DFT results

At the HISS level, an O vacancy with 2 N in place of 2 O beside it near the interface of amorphous HfO2 on amorphous In2O3 (1.0 Å into the amorphous HfO2 from interface 1) (remark: one site in one model; a metastable level in HSE06; involves a charge at which two N have bonded as N2 or its anion; a nearby site is lower; a lower state of another sort isn't counted; the defect moves or rebonds away from this site; includes a wider rearrangement of the stack; the same calculation in HSE06 missed its lab check) shows a thermodynamic transition level ε(+4/+3) relative to the valence band maximum of amorphous In2O3 of 1.80 eV.